Calculated properties

monoclinic In$_4$BAs$_3$Sb$_2$ (space group Cm, no. 8) / GGA-PBEsol / formation energy 0.01 eV atom⁻¹
CaIrO3-type gallium(III) oxide / GGA-PBEsol / calculated density 6.714 g/cm³ / mean NN distance 1.961 angstrom / cell length a 2.794 angstrom / unit-cell parameter b 9.288 angstrom / unit-cell parameter c 7.146 angstrom / closest interatomic contact involving gallium 1.948 angstrom [measured: Ga2O3 (α (corundum), R-3c): density = 6.4762 g/cm³ (297 K, X-ray density)]
tetragonal intermetallic Fe$_2$CoNi (space group P4/mmm, no. 123) / MACE-MPA-0 (machine-learned potential) / formation energy 0.01 eV atom⁻¹
tetragonal potassium lanthanum chloride KLaCl$_4$ (space group P4/mmm, no. 123), lattice parameters set to KLaBr$_4$ values / r²SCAN / elastic stiffness constant C$_{33}$ 20.13 GPa / elastic stiffness constant C$_{44}$ 3.22 GPa / VRH Poisson's ratio 0.239